DFT results

r2SCAN gives Na5NpO6 (C2/m) a highest polar longitudinal frequency of 683 cm-1.

r2SCAN and r2SCAN+rVV10 predicts that Hg2Cd3SeS4 (I-4m2) has a highest polar longitudinal frequency of 288 cm-1.

r2SCAN and r2SCAN+rVV10 predicts that rhombohedral LaPSSr (No. 160) has a highest polar longitudinal frequency of 302 cm-1.

r2SCAN+rVV10 and HSE06 predicts that Ag2GeF8 (C2/m) has a highest polar longitudinal frequency of 665 cm-1.